r2SCAN predicts that cubic La₆Mg₂₃Sb (100) (space group Fm-3m, #225) (terminated by 4 Mg over La and, on the other side, terminated by 4 Mg over La₄Mg₃Sb) has an average surface energy of 0.92 J/m^2 and a directionally averaged mean tensile surface stress f of 0.2 N/m.

r2SCAN gives β′-MgAg (100) (terminated by Mg over Ag and, on the other side, terminated by Ag over Mg) an average surface energy of 1.10 J/m^2 and a directionally averaged mean tensile surface stress f of 0.7 N/m.

r2SCAN predicts that rhombohedral ZrNb₃(PO₄)₆ (10-14) (space group R3, #146) (terminated by O over 3 O and, on the other side, terminated by 2 O over 2 P) has an average surface energy of 0.98 J/m^2 and a directionally averaged mean tensile surface stress f of 0.0 N/m.

r2SCAN+rVV10 gives orthorhombic Sr₅Cd₂Sb₅F (010) (space group Cmcm, #63) (terminated by half a layer of Sb over 2 Sr and, on the other side, terminated by half a layer of Sb over Sr) an average surface energy of 0.82 J/m^2 and a directionally averaged mean tensile surface stress f of 0.1 N/m.

r2SCAN gives the (001) surface of Ba2Ag2NiO2Se2 (space group I4/mmm) (ending in half a plane of Se over Ba and, on the other side, ending in half a plane of Se over 2 Ag) an average surface energy of 0.69 J/m^2, a depth of empty surface states below the conduction band minimum of 0.25 eV and a directionally averaged mean tensile surface stress f of 0.4 N/m.

r2SCAN gives orthorhombic InOF (111) (space group Fddd, #70) (terminated by half a layer of F over In) an average surface energy of 0.98 J/m^2 and a directionally averaged mean tensile surface stress f of 1.2 N/m.

r2SCAN gives the (100) surface of La4As3O4 (space group Amm2) (ending in LaO over As and, on the other side, ending in As over LaO) an average surface energy of 0.78 J/m^2 and a directionally averaged mean tensile surface stress f of 0.5 N/m.

r2SCAN gives tetragonal Sc₂Rh₅AlB₂ (210) (space group P4/mbm, #127) (terminated by Sc over Sc and Rh₃Al and, on the other side, terminated by Rh₂B₂ over Rh) an average surface energy of 2.42 J/m^2 and a directionally averaged mean tensile surface stress f of 1.5 N/m.

r2SCAN predicts that orthorhombic TbZn₃ (100) (space group Pnma, #62) (terminated by half a layer of Zn over Zn and Zn and, on the other side, terminated by half a layer of Zn over TbZn) has an average surface energy of 1.35 J/m^2 and a directionally averaged mean tensile surface stress f of 0.6 N/m.

r2SCAN predicts that hexagonal La₃PdAl₃Ge₂ (11-20) (space group P-62m, #189) (terminated by Al over 2 La and, on the other side, terminated by 2 Al over PdGe₂) has an average surface energy of 0.97 J/m^2 and a directionally averaged mean tensile surface stress f of 0.8 N/m.

r2SCAN predicts that the (010) surface of Mo5Al22 (space group Fdd2) (ending in Al over Al and Mo and, on the other side, ending in Al over Al and Al) has an average surface energy of 1.43 J/m^2 and a directionally averaged mean tensile surface stress f of 0.9 N/m.

r2SCAN predicts that the (111) surface of TiFe (space group Pm-3m) (ending in Fe over Ti and, on the other side, ending in Ti over Fe) has an average surface energy of 3.32 J/m^2 and a directionally averaged mean tensile surface stress f of 2.3 N/m.

r2SCAN gives orthorhombic Zr₃S (001) (space group Cmcm, #63) (terminated by ZrS over Zr and, on the other side, terminated by Zr over Zr) an average surface energy of 1.73 J/m^2 and a directionally averaged mean tensile surface stress f of 1.9 N/m.

r2SCAN gives triclinic Zr₂₃S₃₂ (010) (space group P1, #1) (terminated by S (out of Zr₆S₈) over Zr₄S₆ (out of Zr₅S₈) and S and, on the other side, terminated by ZrS₂ (out of Zr₅S₈) over Zr₆S₇ (out of Zr₆S₈) and S) an average surface energy of 0.85 J/m^2 and a directionally averaged mean tensile surface stress f of 0.4 N/m.

r2SCAN gives the (0001) surface of Pt3CuAg2 (space group P-3m1) (ending in Pt over Ag, Pt and Cu and, on the other side, ending in Ag over Pt and Cu) an average surface energy of 1.26 J/m^2 and a directionally averaged mean tensile surface stress f of 3.1 N/m.

r2SCAN gives tetragonal ZrCr₂ (001) (space group I4₁/amd, #141) (terminated by Zr over 2 Cr and, on the other side, terminated by 2 Cr over Zr) an average surface energy of 1.96 J/m^2 and a directionally averaged mean tensile surface stress f of -0.4 N/m.